| Crystal | Symmetry | System | Theory | Mean atomic volume [Å³/atom] |
|---|---|---|---|---|
| ZnCu6O8 | Fm-3m, No. 225 | uniaxial strain ε = -0.5% along [111] | GGA-PBEsol | 12.2 |
| LaScO2Se | Cmcm | +3.6% uniaxial strain along [100] | GGA-PBEsol | 17.8 |